When an O atom (bonded to 3 Ga; 1.98 Å from the defect) at interstitial H (charge +1; as a hydroxyl; nearest metals Zn at 2.4 Å, Ga at 2.6 Å, In at 2.7 Å, Ga at 2.9 Å and Ga at 3.3 Å) in amorphous indium gallium zinc oxide with an atomic ratio of In:Ga:Zn = 1:4:1 is calculated with r2SCAN meta-GGA (remark: such values missed their lab check; a learned potential made the glass), the ¹⁷O quadrupolar coupling constant C_Q is 4.74 MHz and the asymmetry ηQ of the quadrupole coupling tensor is 0.10.
We ran r2SCAN meta-GGA on an O atom (bonded to 4 In; 3.83 Å from the defect) at interstitial H (charge -1; as a hydroxyl; nearest metals Ga at 2.3 Å, In at 2.3 Å, In at 2.6 Å, In at 2.9 Å and Ga at 2.9 Å) in amorphous indium gallium zinc oxide with an atomic ratio of In:Ga:Zn = 3:2:1 (remark: such values missed their lab check; a learned potential made the glass; it may ionize in a larger cell; metals trap two of the electrons, and in HSE06 such forms are almost never as stable as charge +1) and found that its ¹⁷O quadrupolar coupling constant C_Q is -2.18 MHz and its asymmetry ηQ of the quadrupole coupling tensor is 0.48.
We ran r2SCAN with semicore states on an O atom (bonded to 1 In and 3 Ga at 1.84 to 2.23 Å) in indium gallium oxide (amorphous, 1 In per 1 Ga) (quenched, defect-free, sample ID 8) (remark: such values missed their lab check; a learned potential made the glass) and found that its ¹⁷O quadrupolar coupling constant C_Q is 1.62 MHz.
We ran LAK on r2SCAN geometries on an O atom (bonded to 1 In and 2 Ga at 1.84 to 2.05 Å) in indium gallium oxide (amorphous, 1 In per 2 Ga) (quenched, defect-free, sample ID 6) (remark: such values missed their lab check; a learned potential made the glass) and found that its ¹⁷O quadrupolar coupling constant C_Q is 4.75 MHz.
We ran r2SCAN meta-GGA on an O atom (bonded to 2 In and 2 Zn; 3.90 Å from the defect) at interstitial H (charge +1; as a hydroxyl; nearest metals Ga at 2.3 Å, In at 2.7 Å, In at 2.7 Å, In at 2.9 Å and In at 2.9 Å) in amorphous indium gallium zinc oxide with an atomic ratio of In:Ga:Zn = 3:1:2 (remark: such values missed their lab check; a learned potential made the glass; includes a lasting rearrangement of the glass) and found that its ¹⁷O quadrupolar coupling constant C_Q is 2.03 MHz and its asymmetry ηQ of the quadrupole coupling tensor is 0.76.
We ran r2SCAN meta-GGA on an O atom (bonded to 3 Ga; 2.59 Å from the defect) at an O vacancy holding two H (charge +2; as one H on metal and a hydroxyl; the missing O was bonded to 1 In and 2 Ga; nearest metals Ga at 1.8 Å, Ga at 1.9 Å, In at 2.3 Å, Ga at 3.1 Å and Ga at 3.3 Å) in indium gallium oxide (amorphous, 1 In per 5 Ga) (remark: such values missed their lab check; a learned potential made the glass) and found that its ¹⁷O quadrupolar coupling constant C_Q is 5.42 MHz and its asymmetry ηQ of the quadrupole coupling tensor is 0.06.
We ran r2SCAN with semicore states on an O atom (bonded to 2 In and 1 Ga at 1.86 to 2.14 Å) (the 3rd highest in coupling of 3 such) in amorphous indium gallium zinc oxide with an atomic ratio of In:Ga:Zn = 2:3:1 (quenched, defect-free, sample ID 3) (remark: such values missed their lab check; a learned potential made the glass) and found that its ¹⁷O quadrupolar coupling constant C_Q is 3.73 MHz.
When an O atom (bonded to 3 In and 1 Ga at 2.08 to 2.28 Å) in amorphous indium gallium zinc oxide with an atomic ratio of In:Ga:Zn = 3:1:1 (quenched, defect-free, sample ID 5) is calculated with r2SCAN with semicore states (remark: such values missed their lab check; a learned potential made the glass), the ¹⁷O quadrupolar coupling constant C_Q is 2.00 MHz.
When an O atom (bonded to 1 Ga and 3 Zn at 1.94 to 2.06 Å) in amorphous Ga-Zn oxide (Ga:Zn = 1:2) (defect-free, quenched sample 3) is calculated with LAK on r2SCAN geometries (remark: such values missed their lab check; a learned potential made the glass), the ¹⁷O quadrupolar coupling constant C_Q is -2.54 MHz.
We ran LAK on r2SCAN geometries on an O atom (bonded to 3 In and 1 Ga; 3.93 Å from the defect) at interstitial H (charge -1; as a hydroxyl; nearest metals Zn at 2.4 Å, Ga at 2.4 Å, Zn at 2.4 Å, Zn at 2.7 Å and Ga at 3.1 Å) in amorphous indium gallium zinc oxide with an atomic ratio of In:Ga:Zn = 2:1:3 (remark: such values missed their lab check; a learned potential made the glass; it may ionize in a larger cell; metals trap two of the electrons, and in HSE06 such forms are almost never as stable as charge +1) and found that its ¹⁷O quadrupolar coupling constant C_Q is -1.86 MHz.
We ran LAK on r2SCAN geometries on an O atom (bonded to 3 Ga; 3.24 Å from the defect) at an O vacancy (charge +2; the missing O was bonded to 3 Ga; nearest metals Ga at 2.4 Å, Ga at 2.7 Å, Ga at 2.8 Å, Ga at 3.0 Å and Ga at 3.0 Å) in amorphous Ga2O3 (remark: such values missed their lab check; a learned potential made the glass) and found that its ¹⁷O quadrupolar coupling constant C_Q is 6.15 MHz.
We ran r2SCAN meta-GGA on an O atom (bonded to 2 In and 2 Zn; 2.93 Å from the defect) at an O vacancy holding two H (charge +2; as one H on metal and a hydroxyl; the missing O was bonded to 4 In; nearest metals In at 2.1 Å, In at 2.3 Å, In at 2.3 Å, In at 2.7 Å and Zn at 3.7 Å) in indium zinc oxide (amorphous, 2 In per 1 Zn) (remark: such values missed their lab check; a learned potential made the glass) and found that its ¹⁷O quadrupolar coupling constant C_Q is 4.14 MHz and its asymmetry ηQ of the quadrupole coupling tensor is 0.48.
We ran LAK on r2SCAN geometries on an O atom (bonded to 3 In; 3.08 Å from the defect) at interstitial H (charge -1; as H on metal; nearest metals In at 1.8 Å, In at 2.0 Å, Ga at 2.9 Å, In at 3.1 Å and In at 3.3 Å) in indium gallium oxide (amorphous, 3 In per 1 Ga) (remark: such values missed their lab check; a learned potential made the glass; usually not the lowest form at this charge) and found that its ¹⁷O quadrupolar coupling constant C_Q is 4.82 MHz.
We ran r2SCAN with semicore states on an O atom (bonded to 2 Ga and 1 Zn at 1.82 to 2.20 Å) in gallium zinc oxide (amorphous, 5 Ga per 1 Zn) (quenched, defect-free, sample ID 4) (remark: such values missed their lab check; a learned potential made the glass) and found that its ¹⁷O quadrupolar coupling constant C_Q is 4.19 MHz.
We ran HSE06 on r2SCAN geometries on an O atom (bonded to 2 Ga and 1 Zn; to 1 In, 2 Ga and 1 Zn without the defect; 2.82 Å from the defect) at an O vacancy holding one H (charge +1; as H on metal; the missing O was bonded to 1 In and 2 Ga; nearest metals Ga at 1.8 Å, Ga at 2.2 Å, In at 3.3 Å, In at 3.4 Å and Ga at 3.5 Å) in amorphous indium gallium zinc oxide with an atomic ratio of In:Ga:Zn = 1:2:1 (remark: such values missed their lab check; a learned potential made the glass) and found that its ¹⁷O quadrupolar coupling constant C_Q is 3.67 MHz.
We ran LAK on r2SCAN geometries on an O atom (bonded to 4 In; to 4 In and 1 Ga without the defect; 3.59 Å from the defect) at interstitial H (charge +1; as a hydroxyl; nearest metals In at 2.5 Å, In at 2.5 Å, In at 2.6 Å, In at 2.9 Å and Ga at 3.0 Å) in indium gallium oxide (amorphous, 2 In per 1 Ga) (remark: such values missed their lab check; a learned potential made the glass; the sign means little, as η is near 1) and found that its ¹⁷O quadrupolar coupling constant C_Q is 1.56 MHz.
We ran r2SCAN with semicore states on an O atom (bonded to 1 In, 1 Ga and 2 Zn at 1.86 to 2.24 Å) in amorphous indium gallium zinc oxide with an atomic ratio of In:Ga:Zn = 1:3:2 (quenched, defect-free, sample ID 6) (remark: such values missed their lab check; a learned potential made the glass) and found that its ¹⁷O quadrupolar coupling constant C_Q is 2.28 MHz.
We ran LAK on r2SCAN geometries on an O atom (bonded to 2 In and 2 Zn at 1.96 to 2.54 Å) in amorphous In-Ga-Zn oxide (In:Ga:Zn = 1:1:2) (defect-free, quenched sample 7) (remark: such values missed their lab check; a learned potential made the glass) and found that its ¹⁷O quadrupolar coupling constant C_Q is 1.90 MHz.
We ran LAK on r2SCAN geometries on an O atom (bonded to 2 In and 1 Ga; 2.61 Å from the defect) at an O vacancy with one H 2.6 Å away (charge -1; as H on metal; the missing O was bonded to 1 In, 1 Ga and 2 Zn; the metals nearest to the vacant site are Ga at 1.6 Å, In at 1.7 Å, Zn at 2.2 Å, Zn at 2.3 Å and Zn at 3.6 Å) in amorphous indium gallium zinc oxide with an atomic ratio of In:Ga:Zn = 2:1:1 (remark: such values missed their lab check; a learned potential made the glass; metals trap two of the electrons, and in HSE06 such forms are almost never as stable as charge +1) and found that its ¹⁷O quadrupolar coupling constant C_Q is 2.54 MHz.
When an O atom (bonded to 3 In; 3.16 Å from the defect) at an O vacancy (charge +2; the missing O was bonded to 3 In; nearest metals In at 2.3 Å, In at 2.5 Å, In at 3.0 Å, In at 3.6 Å and In at 3.7 Å) in indium zinc oxide (amorphous, 5 In per 1 Zn) is calculated with r2SCAN meta-GGA (remark: such values missed their lab check; a learned potential made the glass; includes a lasting rearrangement of the glass), the ¹⁷O quadrupolar coupling constant C_Q is 5.20 MHz and the asymmetry ηQ of the quadrupole coupling tensor is 0.36.
When an O atom (neighbours In at 2.04 Å (which has 6 O), In at 2.12 Å (6 O), In at 2.13 Å (6 O); 3.47 Å from the defect) at an O vacancy holding one H (charge +1; as H on metal; the missing O was bonded to 4 In; nearest metals In at 2.0 Å, In at 2.5 Å, In at 2.6 Å, In at 3.4 Å and In at 4.2 Å) in amorphous indium gallium zinc oxide with an atomic ratio of In:Ga:Zn = 10:1:1 is calculated with LAK on r2SCAN geometries (remark: such values missed their lab check; a learned potential made the glass), the ¹⁷O quadrupolar coupling constant C_Q is 5.46 MHz and the asymmetry ηQ of the quadrupole coupling tensor is 0.39.
We ran LAK on r2SCAN geometries on an O atom (bonded to 2 In and 2 Zn; 2.53 Å from the defect) at an O vacancy holding one H (charge -1; as H on metal; the missing O was bonded to 1 In and 3 Zn; nearest metals In at 1.5 Å, Zn at 1.8 Å, Zn at 1.9 Å, Zn at 2.2 Å and In at 3.3 Å) in amorphous In-Zn oxide (In:Zn = 1:3) (remark: such values missed their lab check; a learned potential made the glass; it may ionize in a larger cell; metals trap two of the electrons, and in HSE06 such forms are almost never as stable as charge +1) and found that its ¹⁷O quadrupolar coupling constant C_Q is -1.92 MHz.
We ran r2SCAN meta-GGA on an O atom (bonded to 1 In and 3 Zn; 2.70 Å from the defect) at two interstitial H from a split H2 (charge 0; as one H on metal and a hydroxyl; the metals nearest to either H are Zn at 1.7 Å, In at 2.1 Å, Zn at 2.5 Å, Zn at 2.5 Å and In at 2.7 Å) in amorphous phase of InGaZnO4 (270 K/ps quench) (remark: such values missed their lab check; a learned potential made the glass) and found that its ¹⁷O quadrupolar coupling constant C_Q is 2.92 MHz and its asymmetry ηQ of the quadrupole coupling tensor is 0.60.
When an O atom (bonded to 2 Ga and 1 Zn; to 2 Ga and 2 Zn without the defect; 3.85 Å from the defect) at interstitial H (charge -1; as a hydroxyl; nearest metals Zn at 2.3 Å, Zn at 2.5 Å, Zn at 2.8 Å, Zn at 3.0 Å and Zn at 3.4 Å) in amorphous Ga-Zn oxide (Ga:Zn = 1:5) is calculated with r2SCAN meta-GGA (remark: such values missed their lab check; a learned potential made the glass; metals trap two of the electrons, and in HSE06 such forms are almost never as stable as charge +1; includes a lasting rearrangement of the glass), the ¹⁷O quadrupolar coupling constant C_Q is 4.35 MHz and the asymmetry ηQ of the quadrupole coupling tensor is 0.32.